We ran r2SCAN with independent particles and HSE06's gap, where absorption reaches 1 per μm on monoclinic ZrO2 (P2_1/c) (gap: HSE06, wavelength: 589, thickness: 500) (remark: by direct transitions alone, 0.06 eV above the indirect gap) and found that its absorption onset (α = 1 μm⁻¹) is 5.27 eV.

We ran r2SCAN with independent particles and G0W0's gap, where absorption reaches 1 per μm on MgSb2O6 (P4_2/mnm) (gap: G0W0, wavelength: 589, thickness: 500) (remark: 0.76 eV above the gap) and found that its absorption onset (α = 1 μm⁻¹) is 4.62 eV.